{"compound": "amorphous Si-O-C network in which 9% of the atoms are C and none are H (model stoichiometry Si42C10O64)", "system": "one triplet O2 molecule, at one cell's bottleneck, in a ring of 9 Si and 9 O atoms, centred 2.45 Å from the nearest atom of the undisturbed glass, closest contact O to O 2.53 Å, at the transition state", "method": "r2SCAN+rVV10", "remark": "the glass is a bond-switching model; the search can miss sites where the gas takes an electron or reacts", "sum of the net Bader charges of the molecule's atoms [e]": -0.02, "on-molecule spin as a fraction of the free-molecule spin (S/S_free)": 0.99, "intramolecular bond distance [Å]": 1.223, "greatest distance moved by any atom of the glass [Å]": 0.18, "distortion energy of the glass matrix [eV]": 0.08}
{"compound": "amorphous hydrogenated silicon carbonitride (a-SiCN:H) containing 39 at.% hydrogen (Si36N22C28H54 model)", "system": "one Cl2 molecule, solute at rest in its lowest-energy site in one amorphous cell, centred 2.8 Å from the nearest atom of the solute-free host, minimum solute–host separation r(Cl–N) = 2.21 Å", "method": "r2SCAN+rVV10", "remark": "the glass is a bond-switching model; for the intact gas, which may also react with the glass; the gas is partly an ion, which semilocal DFT favours", "sum of the net Bader charges of the molecule's atoms [e]": -0.37, "intramolecular bond distance [Å]": 2.203, "greatest distance moved by any atom of the glass [Å]": 0.19, "distortion energy of the glass matrix [eV]": 0.17}